{"formula": "substitutionally doped 2H-WSe2 (P63/mmc, Br on Se, site fraction 6.25%, N_Br = 2.0×10²¹ cm⁻³)", "case": "layered bulk, periodic dopants (q = 0), undoped r2SCAN+rVV10 cell, w/o SOC", "xc": "HSE06 on r²SCAN+rVV10 geometries", "remark": "not checked against measurements", "free-electron density normalized to the dopant density (n/N_dop)": 1, "theoretical host Eg without dopants [eV]": 1.496}
{"formula": "aqueous cleavage of the Si-N bond of Si(OSi(OH)3)(OH)2-NHSiH3 (a cluster model of nitride with silica on it) by OH⁻ with N(CH3)4⁺", "case": "3 additional explicit water molecules, 1 M preassociated etchant, associative pathway", "xc": "r²SCAN-D4/SMD//B3LYP-D4", "remark": "this method missed its lab check; the change with temperature is unreliable; ωB97M-V's Si-N barriers are far below those from measured etch rates", "log10(k_Eyring/s⁻¹) per bond at 80 °C with 1 mol/L pre-associated etchant": 5.4}
{"formula": "cubic Y2O3", "sg": "Ia-3", "case": "substitutional Fe impurity at the Y site, Y site surrounded by 6 O atoms averaging 2.28 Å away, m_tot(q = +2) = 3 μB, m_tot(q = +1) = 4 μB", "xc": "DFT-r2SCAN", "remark": "a lower electronic state was found; the host also self-traps holes; such energies were too low in their lab check", "Franck-Condon photoionization energy for hole release from charge +2 [eV]": 1.76}
{"formula": "Ge–Ge bond scission by HF2⁻ in water for the germanium model cluster Ge(GeH3)(OH)2–GeH3", "case": "reactants plus 2 explicit H2O, etchant conc. 1 M, direct non-adduct route", "xc": "r²SCAN-D4/SMD//B3LYP-D4", "remark": "this method missed its lab check", "ΔG of the reactant complex vs. separated reactants (25 °C) [kJ mol⁻¹]": 13.1, "free energy ΔG at 25 °C of the first activated complex, in which Ge-F forms as Ge-Ge breaks, taking the separated reactants as zero [kJ mol⁻¹]": 108.3, "Gibbs free energy of the intermediate (bond cleaved, new group on the central atom) relative to the separated reactants at 25 °C [kJ mol⁻¹]": 97.9, "TS2 free energy vs. free reactants (3 H transfers, 25 °C) [kJ mol⁻¹]": 102.2, "relative free energy of the product complex (PC) at 25 °C, with the sum of the isolated reactants set to zero [kJ mol⁻¹]": -6.7}
{"formula": "Si-doped GaAlAs2 (P-4m2, 3.12% of Al sites substituted, 3.4×10²⁰ cm⁻³)", "case": "ordered-alloy model without spin-orbit coupling, periodic arrangement of neutral dopant atoms, undoped bulk r2SCAN cell dimensions", "xc": "LAK on r²SCAN geometries", "remark": "not checked against measurements; the sampled k-points may miss some valleys", "EF − EC (undoped host with the same number of electrons in jellium) [eV]": 0.313}
{"formula": "amorphous SiO2 terminated with free OH groups at 1.4 per nm²", "case": "etch step (*O)SiF3 + HF(g) + H2O(g) → *OH + H2O(g) + SiF4(g) (HF breaking the last Si-O back bond, with H2O as the proton's relay; once the site has reacted with 2 HF), surface Si with pre-reaction bonds to F of 1.56, 1.57 and 1.58 Å and to O of 1.59 Å, of which the 1.59 Å one breaks, lateral cell area 1.45 nm²", "xc": "transition-state theory on r²SCAN+rVV10", "remark": "this method missed its lab check on barriers; one patch of a glass that a learned potential made; one site of one small amorphous model; the products lie above the transition state; the surface is metastable, as it has a lower form", "log₁₀ of the surface reaction rate constant k (s⁻¹) from the adsorbed state at 25 °C": 5.1, "log₁₀ of the surface reaction rate constant k (s⁻¹) from the adsorbed state at 250 °C": 7.6, "log₁₀ of the surface reaction rate constant k (s⁻¹) from the adsorbed state at 600 °C": 8.9}
{"formula": "an extra Ca atom in hydrogenated amorphous silicon, with 10% H", "case": "charge +2, mean over cells", "xc": "HSE06 on r²SCAN geometries", "remark": "not checked against measurements; a learned potential made the glass; a saddle is unconfirmed; a lower path may be missing", "barrier for 10 Å migration out of its deepest site [eV]": 2.25}
{"formula": "rutile SnO2", "sg": "P42/mnm", "case": "Ta on Sn's site next to Zn on Sn's site, charge +1, spin 1, about C1 symmetry, nucleus: Ta with 6 O at 1.86 to 2.09 Å, part of the defect, 4.9 Å from the atom with the most spin", "xc": "DFT-HSE06", "remark": "transition-metal guests' couplings missed their lab check; the isotropic part lacks core polarization; in a test radical the isotropic part was over 25% off the all-electron value", "tantalum-181 axial hyperfine constant (A∥ − a)/2 [MHz]": -0.07}
{"formula": "bare TiN(100)", "case": "one impact of a neutral 25 eV H atom, incident along the normal, on a line that passes 1.08 Å from N at the top and 1.12 Å from Ti 0.2 Å below the top, slab at 0 K, depths below the host's highest atom, negative above it", "xc": "r²SCAN molecular dynamics", "remark": "the total energy wasn't well conserved; one trajectory, not a mean; leaves out the loss to the electrons, which may be larger", "kinetic energy (KE) of the substrate atoms at a simulation time of 0.1 fs [eV]": 0.00, "kinetic energy (KE) of the substrate atoms at a simulation time of 1 fs [eV]": 0.00, "kinetic energy (KE) of the substrate atoms at a simulation time of 1.9 fs [eV]": 0.01, "kinetic energy (KE) of the substrate atoms at a simulation time of 2.8 fs [eV]": 0.01, "kinetic energy (KE) of the substrate atoms at a simulation time of 3.8 fs [eV]": 0.03, "kinetic energy (KE) of the substrate atoms at a simulation time of 4.8 fs [eV]": 0.08}
{"formula": "reaction Ru(cymene)(tmm)* + O* → Ru(cyclo[C(CH(CH3)2)CHCHC(CH2)CHCH])(tmm)* + OH* on Ru(0001) precovered with 7.5 O per nm²", "case": "1.59 nm² cell, cymene: p-cymene, tmm: trimethylenemethane", "xc": "rev-vdW-DF2", "remark": "this method missed its lab check on clean surfaces' barriers", "activation energy relative to the separately adsorbed reactants [eV]": 1.49}
{"formula": "aqueous cleavage of the Si-H bond of SiF3-H by F⁻ with NH4⁺", "case": "3 additional explicit water molecules, 1 M preassociated etchant, associative pathway", "xc": "r²SCAN-D4/SMD//B3LYP-D4", "remark": "this method missed its lab check; no saddle was found, so a constrained structure stands in for it; in ωB97M-V/SMD it lies below a neighboring minimum, so is no barrier from that side", "activation free energy from the separated reactants to the first transition state (Si–F bond formation) at 25 °C [kJ mol⁻¹]": 25.0}
{"formula": "the reaction SiH2I2* → SiH2I* + I* on Si-terminated MnP-type RhSi(011) (axes b < a < c) precovered with 10.1 F per nm²", "case": "1.58 nm² cell", "xc": "rev-vdW-DF2", "remark": "this method missed its lab check on clean surfaces' barriers; the layer has a lower arrangement that the search missed; the barrier may be too high, as the path starts above the reactants' lowest state; the surface itself rearranges; counts from the reactant's rearranged layer; the top may be too high, as its layer is in a higher form than the reactant's; may include a further rebuilding of the surface; the clean surface's value is doubtful", "ETS(covered) − ETS(clean), both relative to the gas phase [eV]": 2.08}
{"formula": "non-crystalline In–Ga–Zn oxide with [In]:[Ga]:[Zn] = 1:2:1", "case": "O atom (neighbours Ga at 1.85 Å (which has 4 O), In at 2.10 Å (6 O), In at 2.11 Å (6 O)), pristine, quenched model 6, 1 eV broadening, energies calibrated against the measured ZnO peak", "xc": "r²SCAN with a full core hole", "remark": "such values missed their lab check; a learned potential made the glass", "leading-edge position of the O K-edge XAS at σ_abs = 0.25 Mb [eV]": 531.90, "normalized first moment of the O K-edge XAS spectrum over 528–548 eV [eV]": 538.47, "O K-edge XAS peak position (1st of 2 peaks) [eV]": 533.8, "absorption peak position E_peak at the O K edge (peak 2 of 2) [eV]": 538.4}
{"formula": "polar Pca2₁ phase of ZrO2 with 3.12 cat.% La and H on 1.56% of anion sites", "case": "unstressed, disorder represented by a single Zr31LaO63H quasirandom cell", "xc": "DFT-HSE06", "remark": "not checked against measurements", "polycrystalline bulk modulus in the Hill approximation [GPa]": 202, "shear modulus (Voigt–Reuss–Hill average) [GPa]": 105}
{"formula": "the reaction Ti(N(CH3)2)3Cp(g) + 2 SiH3Cl(g) → TiSi2(s) + CpH(g) + 3 CH3NCH2(g) + 3 H2(g) + 2 HCl(g)", "xc": "ωB97M-V with measured sublimation enthalpies and rev-vdW-DF2's formation energy of the solid", "remark": "this method missed its lab check", "ΔH_rxn(298 K) [eV]": 4.35}
{"formula": "Ga-on-As substitution close to the Al2O3/In0.5Ga0.5As(001) interface, In0.5Ga0.5As cation-terminated", "case": "4.7 Å deep in In0.5Ga0.5As from its bottom cation-terminated (001) interface with Al2O3 (interface 2), site with 2 Ga and 2 In nearest neighbors", "xc": "TASK", "remark": "one site in one model; the same calculation in HSE06 missed its lab check", "(-1/-2) charge transition level above the VBM of In0.5Ga0.5As [eV]": 0.66}